{"formula": "Si₀.₅Ge₀.₅(100) with OH and H coadsorbed at the Si and Ge sites, respectively, of every dimer, on alternate sides of the row", "case": "F atom (in F4S, which has no bond to the surface; bonded to S; one of 2 alike) of reacted SF6 (split into F4S (with no bond to the surface) and 2 × F (on Si)), at a coverage of 0.82/nm²", "xc": "r2SCAN+rVV10", "remark": "one random arrangement of the alloy; other products may be lower", "bond length F-S [Å]": 1.57, "height above the adsorbate-free surface's top heavy atom [Å]": 2.2}